Computed values

DFT-r2SCAN predicts that BaHfSi3O9 (P-6c2) has a quadrupole coupling size (Hf) of 3.62 MHz, a highest NQR line (Hf) of 0.776 MHz, a field gradient Vzz (Si) of 2.64 ×10²¹ V/m² and a field gradient's asymmetry (Si) of 0.55.

r²SCAN+rVV10 predicts that ordered Cs1.5K0.5MgCl4 (P-3m1) has a quadrupole coupling size (Mg) of 5.67 MHz and a highest NQR line (Mg) of 1.70 MHz.

DFT-r2SCAN predicts that Sr2Pd6ZnAs (C2/m) has a quadrupole coupling size (Zn) of 32.5 MHz, a highest NQR line (Zn) of 9.71 MHz, a field gradient Vzz (As) of -8.38 ×10²¹ V/m², a field gradient's asymmetry (As) of 0.40, a quadrupole coupling size (As) of 63.0 MHz and a highest NQR line (As) of 32.3 MHz.

DFT-r2SCAN gives LaRuIn (C2/m) a quadrupole coupling size (Ru) of 121 MHz, a highest NQR line (Ru) of 35.9 MHz, a field gradient Vzz (In) of 8.28 ×10²¹ V/m², a field gradient's asymmetry (In) of 0.32, a quadrupole coupling size (In) of 155 MHz and a highest NQR line (In) of 25.5 MHz.

DFT-r2SCAN gives Hf4Rh3Zn (I4/mmm) a quadrupole coupling size (Zn) of 7.35 MHz and a highest NQR line (Zn) of 2.20 MHz.

r²SCAN+rVV10 predicts that RbPaSe2Cl (P2_1/m) has a quadrupole coupling size (Cl) of 6.71 MHz and a highest NQR line (Cl) of 3.37 MHz.

r²SCAN+rVV10 gives C3H5CuN4S (P21/c) a quadrupole coupling size (S) of 35.3 MHz and a highest NQR line (S) of 19.5 MHz.

r²SCAN+U+rVV10 gives Ag3MoBr6Cl2 (C2/m) a quadrupole coupling size (Cl) of 31.3 MHz and a highest NQR line (Cl) of 16.5 MHz.

DFT-r2SCAN predicts that Sc2CuSn6 (Cmmm) has a quadrupole coupling size (Cu) of 2.84 MHz and a highest NQR line (Cu) of 1.50 MHz.

r²SCAN+rVV10 gives NaPbBiBr6 (P-31c) a quadrupole coupling size (Br) of 148 MHz and a highest NQR line (Br) of 81.9 MHz.

DFT-r2SCAN predicts that KBa2IrO4 (I4/mmm) has a quadrupole coupling size (Ba) of 33.9 MHz, a highest NQR line (Ba) of 18.1 MHz, a field gradient Vzz (O) of 7.10 ×10²¹ V/m², a field gradient's asymmetry (O) of 0.32, a quadrupole coupling size (O) of 4.40 MHz and a highest NQR line (O) of 1.29 MHz.

r²SCAN+rVV10 gives BaAlSbSe4 (P2_1/m) a quadrupole coupling size (Al) of 4.97 MHz, a highest NQR line (Al) of 1.49 MHz, a field gradient Vzz (Sb) of -16.4 ×10²¹ V/m², a field gradient's asymmetry (Sb) of 0.48, a quadrupole coupling size (Sb) of 216 MHz and a highest NQR line (Sb) of 62.2 MHz.